Calculated properties

amorphous InGaZnO4, O atom (bonded to 3 Ga; to 2 Ga and 1 Zn without the defect; 1.88 Å from the defect) at an O vacancy (charge 0; the missing O was bonded to 2 Ga and 1 Zn; nearest metals Ga at 1.1 Å, Zn at 2.1 Å, Ga at 2.8 Å, Ga at 3.0 Å and Ga at 3.2 Å) by LAK on r2SCAN geometries (remark: such values missed their lab check; a learned potential made the glass; the sign means little, as η is near 1) -> nuclear quadrupole coupling constant C_Q of ¹⁷O 4.99 MHz
In-Ga-Zn oxide (amorphous, 5:1:6 metal atomic ratio), O atom (bonded to 2 In and 2 Zn at 2.02 to 2.25 Å), pristine, quenched model 1 by r2SCAN with semicore states (remark: such values missed their lab check; a learned potential made the glass) -> nuclear quadrupole coupling constant C_Q of ¹⁷O -2.23 MHz
In-Ga-Zn oxide (amorphous, 3:1:2 metal atomic ratio), O atom (bonded to 2 In and 1 Ga; 3.06 Å from the defect) at an O vacancy holding two H (charge +2; as one H on metal and a hydroxyl; the missing O was bonded to 2 In and 1 Ga; nearest metals Ga at 1.8 Å, In at 2.2 Å, In at 2.4 Å, Ga at 3.4 Å and Zn at 3.5 Å) by LAK on r2SCAN geometries (remark: such values missed their lab check; a learned potential made the glass) -> nuclear quadrupole coupling constant C_Q of ¹⁷O 4.71 MHz
amorphous form of Ga2O3, O atom (bonded to 3 Ga; 3.11 Å from the defect) at an O vacancy holding two H (charge +2; as one H on metal and a hydroxyl; the missing O was bonded to 3 Ga; nearest metals Ga at 1.8 Å, Ga at 1.9 Å, Ga at 2.4 Å, Ga at 3.1 Å and Ga at 3.5 Å) by HSE06 on r2SCAN geometries (remark: such values missed their lab check; a learned potential made the glass) -> nuclear quadrupole coupling constant C_Q of ¹⁷O 6.53 MHz